Crystal & Symmetry & System & Functional & Remark & Electron effective mass m* [mₑ] \\
\hline
BiCl5 & P63/mmc & - & DFT-r2SCAN & - & 0.41 \\
BaAl2PbO6 & R-3 & - & vdW-DF2 & - & 0.47 \\
Ni$_2$Ca$_5$Sr$_3$S$_{12}$ & No. 155 & under biaxial strain of -2.4% in the (11$\bar{2}$0) plane & vdW-DF3-opt2 & doubtful: the gap is so narrow that the bands may be inverted & 0.54 \\
SrPbO3 & I4/mcm & - & DFT-r2SCAN & - & 0.24 \\
Cs$_2$SiAsP & No. 46 & - & DFT-r2SCAN & - & 0.57 \\
C$_{24}$H$_{22}$N$_2$O$_4$ & No. 2 & - & r²SCAN+D3(BJ) & doubtful: two programs disagree under rVV10 & 2.34 \\
Mg$_4$HgS$_5$ & No. 82 & uniaxial [110] strain of +4.5% & DFT-PBEsol & - & 0.25 \\
ScMgNO & No. 57 & at a pressure of 3 GPa & TASK & - & 0.69 \\
C$_{14}$H$_8$Se$_2$ & No. 61 & at a pressure of 4 GPa & rVV10 & - & 1.40 \\
CSe$_2$ & No. 60 & - & PBEsol+D3 & doubtful & 0.86 \\
C4H20Al4Cl2P2O6 & P-1 & - & HSE06+D3 & - & 1.49 \\
KrF$_3$ & No. 14 & - & HISS+SOC & doubtful & 5.17 \\
W$_2$ZrS$_8$ & No. 164 & - & MS1 & doubtful & 0.81 \\
BeTe & F-43m & +1.2% uniaxial strain along [110] & GLLB-SC & - & 0.37 \\
SeO$_2$ & No. 15 & - & rev-vdW-DF2 & doubtful: it relaxed to a cell whose proportions differ from the given one's by over 8% & 0.65 \\
NaClF & No. 139 & under biaxial strain of +1.6% in the (110) plane & DFT-PBEsol & - & 0.91 \\
MgHg2Be2Te5 & R3m & at 2 GPa & DFT-PBEsol & - & 0.09 \\
LiP3O8 & C2/m & - & DFT-r2SCAN & doubtful & 0.77 \\
Ca2BiInS5 & Cmc21 & at 6 GPa & DFT-PBEsol & - & 0.27 \\
Al$_2$Au$_2$S$_3$Te & No. 5 & - & DFT-HSE06 & doubtful: two programs disagree under PBEsol & 0.26 \\
CuBSSe & Cc & at 16 GPa & DFT-HSE06 & - & 0.37 \\
TaYMgPbO$_6$ & No. 216 & - & rMS-RPBEl & - & 0.83 \\
TaLi$_7$O$_6$ & No. 146 & sheared by +1.5% between the [11$\bar{2}$0] and [1$\bar{1}$00] axes & DFT-PBEsol & doubtful & 2.43 \\
Cu$_2$KRbH$_4$ & No. 216 & - & DFT-HSE06 & - & 0.39 \\
Sn$_2$PbBaO$_6$ & No. 38 & - & DFT-PBEsol & - & 0.32 \\
Li2MgSnTe4 & I-4 & - & DFT-r2SCAN & doubtful & 0.61 \\
ZnCdMg$_2$Te$_4$ & No. 121 & under biaxial strain of +2% in the (001) plane & DFT-PBEsol & - & 0.12 \\
Al$_8$PAs$_3$Sb$_4$ & No. 5 & uniaxial [010] strain of -0.75% & optB88-vdW & doubtful & 0.34 \\
C$_{15}$H$_{30}$InN$_3$O$_3$S$_3$ & No. 2 & at a pressure of 1.5 GPa & HSE06+D3 & doubtful: the cell isn't fully relaxed & 4.27 \\
C$_{10}$H$_6$F$_6$N$_2$O$_2$ & No. 2 & at a pressure of 4 GPa & r²SCAN+D4 & - & 1.75 \\
Lu$_2$GeTe & No. 122 & - & DFT-r2SCAN & - & 0.86 \\
thiourea (CH4N2S) & Pnma & +1.2% uniaxial strain along [001] & DFT-r2SCAN & - & 1.39 \\